First-principles data

Mg2CdTi3Ru3Ir3 [#44]
functional: WC
electronic density of states near the Fermi level (within about 0.4 eV): 0.744 states/eV per atom

Y6PO12 [R-3]
functional: HSE06
electronic density of states near the Fermi level (within about 0.4 eV): 0.335 states/eV per atom